{"formula": "Pb8Ti15MoO40", "sg": "Pm", "xc": "r2SCANh", "net magnetization [μ_B/atom]": 0.00}
{"formula": "(110)-oriented AuZn3 surface", "sg": "Pm-3n", "xc": "DFT (r2SCAN)", "work function Φ [eV]": 4.53}
{"formula": "Hg4ZnTe5", "sg": "R3m", "xc": "r2SCAN+rVV10", "ΔEf [eV/atom]": -0.22}
{"formula": "Li4TlBiO6", "sg": "P2/c", "xc": "DFT (r2SCAN)", "theoretical energy gap [eV]": 0.65}
{"formula": "TlBaI3", "sg": "Cmcm", "xc": "DFT (r2SCAN)", "cell volume per atom [Å^3/atom]": 47.6}
{"formula": "GaAl3P4", "sg": "Pmn21", "xc": "r2SCAN+rVV10", "net magnetization [μ_B/atom]": 0.00}
{"formula": "Pd12Cu3Sn4", "sg": "I-43d", "xc": "DFT (r2SCAN)", "cell volume per atom [Å^3/atom]": 15.7}
{"formula": "(011)-oriented Hf3GaN surface", "sg": "Cmcm", "xc": "DFT (r2SCAN)", "work function Φ [eV]": 3.74}
{"formula": "TiMnAl", "sg": "P4122", "xc": "DFT (r2SCAN)", "ΔEf [eV/atom]": -0.32}
{"formula": "alpha-Ca3N2", "xc": "DFT (r2SCAN)", "calculated density [g cm⁻³]": 2.66, "decomposition energy (negative if stable) [meV per atom]": -63, "cohesive energy [eV/atom]": 4.13, "measured": "density 2.63 g/cm³ (given as specific gravity)"}
{"formula": "NiSn6O8", "sg": "Fm-3m", "xc": "DFT (r2SCAN)", "cell volume per atom [Å^3/atom]": 15.1}
{"formula": "W3B", "sg": "Cmcm", "xc": "DFT (r2SCAN)", "calculated density [g cm⁻³]": 17.62, "decomposition energy (negative if stable) [meV per atom]": 77, "cohesive energy [eV/atom]": 7.65, "DOS at the Fermi level [per eV per atom]": 0.49}
{"formula": "PdO2", "sg": "Pnnm", "xc": "hybrid DFT (HSE06)", "theoretical energy gap [eV]": 2.27}
{"formula": "Y2AgAuO4", "sg": "P-6m2", "xc": "DFT (r2SCAN)", "net magnetization [μ_B/atom]": 0.00}
{"formula": "Sb3AsS4Br3Cl", "sg": "P1", "xc": "DFT (r2SCAN)", "net magnetization [μ_B/atom]": 0.00}
{"formula": "MgWN2", "sg": "P21/m", "xc": "hybrid DFT (HSE06)", "theoretical energy gap [eV]": 0.00}
{"formula": "CsYRu4Ge2As2", "sg": "P4/mmm", "xc": "DFT (r2SCAN)", "calculated density [g cm⁻³]": 7.19, "decomposition energy (negative if stable) [meV per atom]": -4, "cohesive energy [eV/atom]": 4.97, "DOS at the Fermi level [per eV per atom]": 0.25}
{"formula": "AgCu2SbS4", "sg": "I-42m", "xc": "r2SCAN+rVV10", "cell volume per atom [Å^3/atom]": 20.5}
{"formula": "K2Sn2O3", "sg": "I213", "case": "(201) surface", "xc": "DFT (r2SCAN)", "r²SCAN adsorption energy E_ads of molecularly adsorbed NH3 [eV]": -1.16}
{"formula": "TiSi5N8", "sg": "P-6", "xc": "DFT (r2SCAN)", "ΔEf [eV/atom]": -1.29}
{"formula": "MgCdZn3Se5", "sg": "R3m", "xc": "r2SCAN+rVV10", "net magnetization [μ_B/atom]": 0.00}
{"formula": "VTc2Sb", "sg": "Fm-3m", "case": "(311) surface", "xc": "r2SCAN+rVV10", "surface energy σ [J/m2]": 2.42}
{"formula": "(100)-oriented PbTiO4 surface", "sg": "Pca21", "xc": "r2SCAN+rVV10", "ionization energy (IE) calculated with a semilocal XC functional [eV]": 7.66, "electron affinity Eea calculated with a semilocal XC functional [eV]": 6.03}
{"formula": "(11-23)-oriented Ti4CoBe3 surface", "sg": "R-3m", "xc": "DFT (r2SCAN)", "work function Φ [eV]": 3.85}
{"formula": "CsCd4Al5Te12", "sg": "P1", "xc": "HSE06+D3", "ΔEf [eV/atom]": -0.59}
{"formula": "Heusler ScCu2In", "sg": "Fm-3m", "xc": "DFT (r2SCAN)", "modulus of elasticity in shear [GPa]": 52, "modulus of elasticity [GPa]": 135}
{"formula": "LiSrLa3ZnSb2O12", "sg": "P1", "xc": "DFT (r2SCAN)", "net magnetization [μ_B/atom]": 0.00}
{"formula": "Rh6CdIn5", "sg": "Cmmm", "case": "neutral In monovacancy, In-rich chemical potentials", "xc": "DFT (r2SCAN)", "formation enthalpy [eV]": 2.26}
{"formula": "LiPt3", "sg": "Cmmm", "xc": "DFT (r2SCAN)", "remark": "62% if the elements aren't told apart", "Wulff area fraction of the main facet family [%]": 32}
{"formula": "BaMn4O8", "sg": "I4/m", "xc": "DFT (r2SCAN)", "calculated density [g cm⁻³]": 5.68, "decomposition energy (negative if stable) [meV per atom]": 61, "cohesive energy [eV/atom]": 5.13, "DOS at the Fermi level [per eV per atom]": 0.20, "measured": "BaMn4O8 (hollandite): density 4.9 g/cm³"}
{"formula": "Ti2N", "sg": "Fd-3m", "case": "neutral N monovacancy, N-rich chemical potentials", "xc": "DFT (r2SCAN)", "formation enthalpy [eV]": 4.15}
{"formula": "Cu4ZrTe4", "sg": "I-42m", "xc": "r2SCAN+rVV10", "net magnetization [μ_B/atom]": 0.00}